Simulation summary

Compound & Symmetry & Method & Remark & Net magnetic moment [μB/atom] \\
\hline
BFeO₄Sr & #37 & r²SCAN & - & 0.00 \\
Fe2CoAg & Pmmm & GGA-PBEsol & - & 1.69 \\
SrCaMn2O5 & Pmmm & GGA-PBEsol & - & 0.76 \\
CuGa₂Pt₄Re & #166 & WC & doubtful & 0.12 \\